DFT results

Crystal & System & Functional & Remark & Initial-state ΔBE(Zn 1s) vs. the Zn mean in the defect-free film [eV] & Change in the atom's initial-state Zn 1s binding energy on introducing the defect [eV] \\
\hline
InGaZnO$_{4}$ (amorphous) & Zn atom (bonded to 5 O; 3.95 Å from the defect) at an O vacancy holding one H (charge -1; as H on metal; the missing O was bonded to 1 In, 1 Ga and 2 Zn; nearest metals Ga at 1.7 Å, Zn at 2.0 Å, Zn at 2.4 Å, In at 3.1 Å and Ga at 3.2 Å) & r2SCAN meta-GGA & not checked against measurements; a learned potential made the glass; it may ionize in a larger cell; metals trap two of the electrons, and in HSE06 such forms are almost never as stable as charge +1; without the cell's charged background, about 0.2 eV higher per unit of positive charge; with the core hole its sign may differ & -0.76 & -0.32 \\